Calculated properties

Formula & Case & Functional & Remark & Fermi level, counted upwards from the conduction band minimum, at which the ion takes two electrons and parts into a neutral O vacancy and a distant ion (charge +1) [eV] \\
\hline
F on O's site in amorphous InGaZnO4 of low density (5.53 g/cm³) & at an O site originally bonded to Ga at 1.90 Å, In at 2.25 Å, In at 2.25 Å, In at 2.32 Å & HSE & a learned potential made the glass; not checked against measurements; one site in one model & -0.34 \\